Calculated properties

1. orthorhombic VO (Pmmn), (1 0 1) face, VO-terminated, with VO beneath: r2SCAN+U surface energy 1.37 J/m²
2. tetragonal NdRuAsO (P4/nmm), (1 0 1) face, As-terminated, with RuO beneath: DFT-r2SCAN surface energy 1.40 J/m²
3. orthorhombic Mn3As (Cmcm), (1 1 0) face, Mn-terminated, with As beneath: DFT-r2SCAN surface energy 1.39 J/m²
4. cubic Zn4B6O12S (I-43m), (1 1 0) face, terminated by half a layer of B, with 2 O beneath: DFT-r2SCAN surface energy 1.49 J/m²
5. tetragonal La2NiAl4Ge2 (I4/mmm), (1 0 3) face, La-terminated, with Al beneath: DFT-r2SCAN surface energy 1.31 J/m²
6. tetragonal Sr2CaAg2 (P4/mbm), (2 0 1) face, Ag-terminated, with Sr beneath: DFT-r2SCAN surface energy 0.55 J/m²
7. YPt2B2C (I4/mmm), (112) surface, ending in B over YPt2C: DFT-r2SCAN surface energy 1.26 J/m²
8. tetragonal CaCo2Ge2 (I4/mmm), (0 0 1) face, terminated by half a layer of Ca, with Ge beneath: DFT-r2SCAN surface energy 1.20 J/m²
9. cubic Mo3Ir (Pm-3n), (1 0 0) face, terminated by half a layer of Mo, with Mo2Ir beneath: DFT-r2SCAN surface energy 3.01 J/m²
10. orthorhombic Bi2MoO6, (1 0 0) face, terminated by O (out of 3 O), with 2 O (out of 3 O) and O beneath: DFT-r2SCAN surface energy 0.70 J/m²
11. rhombohedral Bi2(SO4)3 (R-3), (0001) face, Bi-terminated, with 3 O beneath: DFT-r2SCAN surface energy 0.24 J/m²
12. orthorhombic Mg5In3 (Fmmm), (0 0 1) face, terminated by half a layer of MgIn, with 2 Mg beneath: DFT-r2SCAN surface energy 0.64 J/m²
13. tetragonal BaSr2GaO4F (I4/mcm), (1 0 0) face, Sr-terminated, with 2 O beneath: DFT-r2SCAN surface energy 1.09 J/m²
14. D03 LaMg3, (1 0 0) face, terminated by half a layer of Mg, with LaMg beneath: DFT-r2SCAN surface energy 1.01 J/m²
15. α-SrTa2O6, (0 1 0) face, terminated by half a layer of SrO2, with O beneath: DFT-r2SCAN surface energy 1.17 J/m²
16. trigonal BiGeTe3 (P-31m), (11-26) face, terminated by 1.5 Te (out of BiGeTe3), with Ge0.5Te1.5 (out of BiGeTe3), BiGe0.5Te1.5 (out of BiGeTe3), BiGeTe1.5 (out of BiGeTe3) and BiGeTe3 beneath: r2SCAN+rVV10 surface energy 0.29 J/m²
17. tetragonal LaVO4, (1 1 0) face, terminated by 2 O, with LaV beneath: DFT-r2SCAN surface energy 0.76 J/m²
18. hexagonal HfIrSn (P-62m), (10-10) face, Hf-terminated, with Ir beneath: DFT-r2SCAN surface energy 1.70 J/m²
19. CsNiI3 (P63/mmc), (11-20) surface, ending in half a plane of CsNiI over I: r2SCAN+U+rVV10 surface energy 0.32 J/m²
20. orthorhombic Ba2In (Pnma), (1 0 0) face, Ba-terminated, with Ba and In beneath: DFT-r2SCAN surface energy 0.44 J/m²
21. monoclinic Na3Mn2SbO6 (C2/m), (1 3 1) face, O-terminated, with Na3Mn2SbO4 beneath: r2SCAN+U surface energy 0.80 J/m²
22. cubic LaMgZn2 (Fm-3m), (1 1 1) face, terminated by half a layer of Mg, with Zn beneath: DFT-r2SCAN surface energy 1.12 J/m²
23. monoclinic Sr3Ta2O8 (C2/c), (1 1 -1) face, terminated by Sr (out of SrO), with O (out of SrO) and O beneath: DFT-r2SCAN surface energy 0.63 J/m²
24. orthorhombic SrBiO2Br (Cmcm), (1 0 1) face, SrBiO2Br-terminated, with SrBiO2Br beneath: DFT-r2SCAN surface energy 0.76 J/m²